* tetragonal BiOCl (P4/nmm, #129): r2SCAN, of the electrons alone, at long wavelengths birefringence Δn 0.283, n 2.363; vs expt.: size of the birefringence 0.03 (bismoclite, at 589 nm), refractive index 2.15 (tetragonal, E0_1 type, at 589 nm)
* MgCuP (Pnma): r2SCAN, of the electrons alone, at long wavelengths birefringence Δn 0.106, n 3.640
* NaAu2P (I4_1/amd, #141): r2SCAN, of the electrons alone, at long wavelengths birefringence Δn 0.096, n 3.124
* Rb2CdCl2F2 (I4/mmm, #139): r2SCAN, of the electrons alone, at long wavelengths birefringence Δn 0.051, n 1.594
* HgVO3 (P2_1/c, #14): r2SCAN, of the electrons alone, at long wavelengths birefringence Δn 0.325, n 2.400
* CaSbS2I (C2/m, #12): r2SCAN, of the electrons alone birefringence Δn 0.471, n 2.547
* α-TbB3O6: r2SCAN, of the electrons alone, at long wavelengths birefringence Δn 0.084, n 1.777
* KSbP2Se6 (P2_1, #4): r2SCAN, of the electrons alone, at long wavelengths birefringence Δn 0.388, n 2.731